Task: estimate the r2SCAN result for an O atom (bonded to 3 In and 1 Zn; to 2 In and 1 Zn without the defect; 2.65 Å from the defect) at an O vacancy holding two H (charge 0; as two H on metals; the missing O was bonded to 2 In and 1 Zn; nearest metals In at 2.0 Å, In at 2.4 Å, Zn at 3.2 Å, Ga at 3.3 Å and Ga at 3.6 Å) in amorphous InGaZnO4 (remark: not checked against measurements; a learned potential made the glass; with the core hole its sign may differ).
Answer: initial-state O 1s core-level binding energy shift relative to the O average in the defect-free film -0.31 eV and initial-state contribution to the O 1s binding energy shift, referenced to the same atom with no defect present -0.06 eV